Calculations on Ba2AuCu [Fm-3m] with HSE yield a frequency of the lowest Γ-point optical mode (negative values denote imaginary frequencies) of 47.14 1/cm.

With GGA-PBEsol, we obtain for ordered Hg0.5Zn0.5Se0.5S0.5 [Cc] (+2.4% uniaxial deformation along [010]) a frequency of the lowest Γ-point optical mode (negative values denote imaginary frequencies) of 33.45 1/cm.